We ran an independent-particle absorption spectrum (r2SCAN, shifted to HSE06's gap) on hexagonal Ba2LiMg2N3 (P63/mmc, no. 194) (gap: HSE06, wavelength: 589, thickness: 50) and found that its theoretical energy of the absorption threshold above the fundamental gap is 0.16 eV, its refractive index at a wavelength of 589 nm is 2.97 and its birefringence Δn at 589 nm is 0.497. When tetragonal GaKS2 (I-42d, no. 122) (gap: HSE06, wavelength: 1064, thickness: 500) is calculated with an independent-particle absorption spectrum (PBE, shifted to HSE06's gap), the theoretical energy of the absorption threshold above the fundamental gap is 0.06 eV, the polarization anisotropy of the absorption onset is 0.49 eV, the optical absorption coefficient α at 1064 nm is 0.00 per μm, the photovoltaic efficiency limit for an absorber thickness of 500 nm is 0.8 %, the refractive index at a wavelength of 1064 nm is 2.15 and the birefringence Δn at 1064 nm is 0.110. When monoclinic NaS2Sb (gap: HSE06, wavelength: 589, thickness: 500) is calculated with an independent-particle absorption spectrum (r2SCAN+rVV10, shifted to HSE06's gap), the theoretical energy of the absorption threshold above the fundamental gap is 0.33 eV, the refractive index at a wavelength of 589 nm is 3.25 and the birefringence Δn at 589 nm is 0.487. When orthorhombic NbRbS2Se (Cmc21, no. 36) (gap: HSE06, wavelength: 589, thickness: 500) is calculated with an independent-particle absorption spectrum (r2SCAN, shifted to HSE06's gap), the theoretical energy of the absorption threshold above the fundamental gap is 0.60 eV, the optical absorption coefficient α at 589 nm is 14.01 per μm, the photovoltaic efficiency limit for an absorber thickness of 500 nm is 11.7 %, the refractive index at a wavelength of 589 nm is 2.82 and the birefringence Δn at 589 nm is 0.144. We ran an independent-particle absorption spectrum (r2SCAN+rVV10, shifted to G0W0's gap) on monoclinic GeHf2SnTe6 (Cm, no. 8) (gap: G0W0, wavelength: 1064, thickness: 500) and found that its theoretical energy of the absorption threshold above the fundamental gap is 0.22 eV, its optical absorption coefficient α at 1064 nm is 2.22 per μm, its refractive index at a wavelength of 1064 nm is 3.90 and its birefringence Δn at 1064 nm is 0.824. We ran r2SCAN+rVV10 on orthorhombic BiCsHgSe3 (Cmcm, no. 63) (gap: own, wavelength: 2000, thickness: 500) and found that its theoretical energy of the absorption threshold above the fundamental gap is 0.16 eV, its theoretical Kane parameter Ep for the transition across the lowest direct bandgap is 1.53 eV, its polarization anisotropy of the absorption onset is 0.62 eV, its optical absorption coefficient α at 2000 nm is 0.00 per μm, its photovoltaic efficiency limit for an absorber thickness of 500 nm is 27.0 % and its refractive index at a wavelength of 2000 nm is 3.12. We ran an independent-particle absorption spectrum (r2SCAN, shifted to HSE06's gap) on orthorhombic CKNO (Ima2, no. 46) (gap: HSE06, wavelength: 589, thickness: 500) and found that its theoretical energy of the absorption threshold above the fundamental gap is 0.79 eV, its refractive index at a wavelength of 589 nm is 1.60 and its birefringence Δn at 589 nm is 0.209. We ran r2SCAN+D4 on monoclinic BrSSb (P21/m, no. 11) (gap: own, wavelength: 589, thickness: 500) and found that its theoretical energy of the absorption threshold above the fundamental gap is 0.51 eV, its theoretical Kane parameter Ep for the transition across the lowest direct bandgap is 0.00 eV, its polarization anisotropy of the absorption onset is 0.14 eV, its optical absorption coefficient α at 589 nm is 0.33 per μm, its photovoltaic efficiency limit for an absorber thickness of 500 nm is 14.9 % and its refractive index at a wavelength of 589 nm is 3.24. When tetragonal K2NaO4P (I-4, no. 82) (gap: HSE06, wavelength: 589, thickness: 500) is calculated with an independent-particle absorption spectrum (r2SCAN+rVV10, shifted to HSE06's gap), the theoretical energy of the absorption threshold above the fundamental gap is 1.25 eV, the polarization anisotropy of the absorption onset is 0.31 eV, the optical absorption coefficient α at 589 nm is 0.00 per μm, the photovoltaic efficiency limit for an absorber thickness of 500 nm is 0.0 %, the refractive index at a wavelength of 589 nm is 1.55 and the birefringence Δn at 589 nm is 0.001. We ran an independent-particle absorption spectrum (r2SCAN+rVV10, shifted to HSE06's gap) on KAuCl3 (C2/m) and found that its theoretical energy of the absorption threshold above the fundamental gap is 0.04 eV. When Na7SbS6 (R3) (gap: HSE06, wavelength: 480, thickness: 500) is calculated with an independent-particle absorption spectrum (r2SCAN, shifted to HSE06's gap), the theoretical energy of the absorption threshold above the fundamental gap is 0.59 eV, the refractive index at a wavelength of 480 nm is 2.09 and the birefringence Δn at 480 nm is 0.048. When monoclinic BrIPd (P21/c, no. 14) (gap: HSE06, wavelength: 589, thickness: 500) is calculated with an independent-particle absorption spectrum (r2SCAN, shifted to HSE06's gap), the theoretical energy of the absorption threshold above the fundamental gap is 0.03 eV, the polarization anisotropy of the absorption onset is 0.29 eV, the optical absorption coefficient α at 589 nm is 38.54 per μm, the photovoltaic efficiency limit for an absorber thickness of 500 nm is 31.5 %, the refractive index at a wavelength of 589 nm is 4.10 and the birefringence Δn at 589 nm is 0.886. We ran an independent-particle absorption spectrum (r2SCAN+rVV10, shifted to G0W0's gap) on triclinic F6O11Tc4 (P-1, no. 2) (gap: G0W0, wavelength: 589, thickness: 500) and found that its theoretical energy of the absorption threshold above the fundamental gap is 0.04 eV, its refractive index at a wavelength of 589 nm is 2.30 and its birefringence Δn at 589 nm is 0.364. When tetragonal HgO48Re12Sr6 (P422, no. 89) (gap: HSE06, wavelength: 420, thickness: 500) is calculated with an independent-particle absorption spectrum (r2SCAN, shifted to HSE06's gap), the theoretical energy of the absorption threshold above the fundamental gap is 0.28 eV, the refractive index at a wavelength of 420 nm is 1.93 and the birefringence Δn at 420 nm is 0.003. We ran an independent-particle absorption spectrum (r2SCAN+rVV10, shifted to HSE06's gap) on monoclinic Cl2NbO (C2, no. 5) (gap: HSE06, wavelength: 420, thickness: 500) and found that its theoretical energy of the absorption threshold above the fundamental gap is 0.20 eV, its refractive index at a wavelength of 420 nm is 2.75 and its birefringence Δn at 420 nm is 1.264. We ran r2SCAN on tetragonal Li2MgSnTe4 (I-4, no. 82) (gap: own, wavelength: 589, thickness: 500) and found that its theoretical energy of the absorption threshold above the fundamental gap is 0.28 eV and its theoretical Kane parameter Ep for the transition across the lowest direct bandgap is 1.68 eV.